1. Cu3SbTe4 (space group I-42m), (100) surface plane, thickness t = 15.1 Å: r2SCAN meta-GGA γ_surf 0.48 J/m^2